DFT results

crystal; space group; system; theory; density of states within about 0.4 eV of the Fermi level [states/eV per atom]; energy relative to the unstrained cell [meV/atom]; uniaxial stress, positive in tension [GPa]
Pd3Ni5Si8; Cm; -1.5% [001] uniaxial strain; GGA-PBE; 0.288; 1.592; -2.634